DFT results

compound, symmetry, system, theory, remark, result
Ti7W5, Cmmm, -3% biaxial strain in the (001) plane, r2SCAN, -, longest distance from Ti to its first shell of neighbours 3.357 Å; strain normal to the (001) plane 3.060 %
Hf2TiPd4P4, Pm, -2.25% uniaxial strain along [001], r2SCAN, -, longest distance from Ti to its first shell of neighbours 3.012 Å; mean transverse strain 0.790 %
TiMn2S6, No. 12, at 1 GPa, rev-vdW-DF2, -, longest distance from Ti to its first shell of neighbours 2.404 Å; change in volume -2.793 %
BaPbTi2O6, Amm2, -, PBEsol, doubtful, longest distance from Ti to its first shell of neighbours 2.143 Å
Hf2ZrTiN4, No. 12, +3% biaxial strain in the (100) plane, r2SCAN, -, longest distance from Ti to its first shell of neighbours 2.272 Å; strain normal to the (100) plane -2.175 %
potassium tetratitanate (K2Ti4O9), No. 12, at 16 GPa, HSE06, -, longest distance from Ti to its first shell of neighbours 2.196 Å; change in volume -14.52 %
Ti6C5S, No. 12, at 6 GPa, r2SCAN, -, longest distance from Ti to its first shell of neighbours 2.353 Å; change in volume -2.463 %
ZrTiTa2N4, No. 25, -, r2SCAN, -, longest distance from Ti to its first shell of neighbours 2.248 Å
Ti2W5, No. 69, -1.5% biaxial strain in the (001) plane, r2SCAN, -, longest distance from Ti to its first shell of neighbours 2.772 Å; strain normal to the (001) plane 1.293 %
TiSn3SSe7, No. 6, -0.8% biaxial strain in the (001) plane, r2SCAN+D3(BJ), -, longest distance from Ti to its first shell of neighbours 2.673 Å; strain normal to the (001) plane 0.961 %
Zr4TiTaN6, No. 38, +2% biaxial strain in the (100) plane, r2SCAN, -, longest distance from Ti to its first shell of neighbours 2.255 Å; strain normal to the (100) plane -0.968 %
SrCaTi4O10, No. 1, -3% biaxial strain in the (100) plane, HSE06, -, longest distance from Ti to its first shell of neighbours 2.017 Å; strain normal to the (100) plane 2.060 %
ZrTiPd2Si4, No. 6, -1.5% biaxial strain in the (001) plane, r2SCAN, -, longest distance from Ti to its first shell of neighbours 2.947 Å; strain normal to the (001) plane 2.741 %
magnesium orthotitanate (Mg2TiO4), No. 74, -1.6% biaxial strain in the (010) plane, HSE06, -, longest distance from Ti to its first shell of neighbours 1.872 Å; strain normal to the (010) plane 1.073 %
Ti5VAg8, Cmmm, -1.2% biaxial strain in the (001) plane, PBEsol, not the ground state, longest distance from Ti to its first shell of neighbours 3.268 Å; strain normal to the (001) plane 0.712 %
Ti2Mo2CN, No. 44, -4.5% biaxial strain in the (100) plane, r2SCAN, -, longest distance from Ti to its first shell of neighbours 2.175 Å; strain normal to the (100) plane 4.054 %
Ti3Ru3IrPt2Sn3, No. 44, +2.25% uniaxial strain along [100], r2SCAN, -, longest distance from Ti to its first shell of neighbours 2.968 Å; mean transverse strain -0.775 %
Hf2TiS4Se2, No. 8, -0.5% biaxial strain in the (001) plane, HSE06+D3, -, longest distance from Ti to its first shell of neighbours 2.528 Å; strain normal to the (001) plane 0.169 %
BaSrTi2O6, P4mm, -, PBEsol, doubtful, longest distance from Ti to its first shell of neighbours 2.143 Å
TiMnV4Mo2, No. 59, -0.8% biaxial strain in the (001) plane, r2SCAN, -, longest distance from Ti to its first shell of neighbours 3.097 Å; strain normal to the (001) plane 0.837 %
TiCu3Al8, No. 21, at 12 GPa, r2SCAN, -, longest distance from Ti to its first shell of neighbours 2.560 Å; change in volume -9.506 %
TiNi5, Cmmm, -0.75% biaxial strain in the (001) plane, r2SCAN, -, longest distance from Ti to its first shell of neighbours 2.534 Å; strain normal to the (001) plane 0.924 %
Ta3W3Ti2, No. 71, at 12 GPa, r2SCAN, -, longest distance from Ti to its first shell of neighbours 3.241 Å; change in volume -5.124 %
TiMoGe, No. 62, at 5 GPa, r2SCAN, -, longest distance from Ti to its first shell of neighbours 3.026 Å; change in volume -2.550 %
ZrTiSi2, No. 25, at 9 GPa, r2SCAN, -, longest distance from Ti to its first shell of neighbours 3.037 Å; change in volume -7.749 %
TiNbGe2Si2, No. 5, -1.6% uniaxial strain along [010], r2SCAN, -, longest distance from Ti to its first shell of neighbours 3.287 Å; mean transverse strain 0.175 %
Ti3MoSi4, Pmmm, +1.5% biaxial strain in the (001) plane, r2SCAN, -, longest distance from Ti to its first shell of neighbours 2.891 Å; strain normal to the (001) plane -1.411 %
Hf3TiN2, No. 38, -0.5% biaxial strain in the (001) plane, r2SCAN, -, longest distance from Ti to its first shell of neighbours 2.127 Å; strain normal to the (001) plane 0.293 %
HfTi7O16, No. 1, -2% uniaxial strain along [001], r2SCAN, -, longest distance from Ti to its first shell of neighbours 2.091 Å; mean transverse strain 0.748 %
Hf2ZrTiSe8, No. 3, +0.8% biaxial strain in the (100) plane, r2SCAN+D3(BJ), -, longest distance from Ti to its first shell of neighbours 2.593 Å; strain normal to the (100) plane -0.358 %
TiNbMoCu, No. 47, +1% biaxial strain in the (001) plane, r2SCAN, -, longest distance from Ti to its first shell of neighbours 3.266 Å; strain normal to the (001) plane -0.934 %
TiGa2, No. 65, -2.4% uniaxial strain along [010], r2SCAN, -, longest distance from Ti to its first shell of neighbours 3.005 Å; mean transverse strain 0.620 %